Simulation summary

the rhombohedral ordered OsGe₀.₂₅Si₀.₇₅(112̄3) surface (R3, #146) was studied in r2SCAN (remark: may be polar), where its surface energy equals 2.25 J/m².
A (123̄1)-oriented surface of trigonal barium strontium germanide (Ba₃Sr₄Ge₁₃) (P3, #143) was studied in r2SCAN, where its surface energy equals 0.55 J/m².
Within r2SCAN, the trigonal intermetallic NiSn₄(011̄2) surface (P3₁21, #152) (spin-paired calculation) is found to have a surface energy of 0.46 J/m².
Within r2SCAN, the tetragonal intermetallic Ni₂MnGa(100) surface (I4/mmm, #139) is found to have a surface energy of 1.92 J/m².
Within r2SCAN, the tetragonal Li₂CaSiO₄(001) surface (I4̄2m, #121) (alternative slab cut) (remark: may be polar) is found to have a surface energy of 2.23 J/m².
the trigonal Li₂Ba₂AgAsTe₂(011̄1) surface (P3m1, #156) was studied in r2SCAN+rVV10, where its surface energy equals 0.52 J/m².
Within r2SCAN, the Heusler Ni₂ZrAl(331) surface (spin-paired calculation) is found to have a surface energy of 2.00 J/m².
Within r2SCAN, the orthorhombic Ni₃Rh₂AgGa₄Bi(010) surface (Cmcm, #63) (spin-paired calculation) is found to have a surface energy of 0.20 J/m².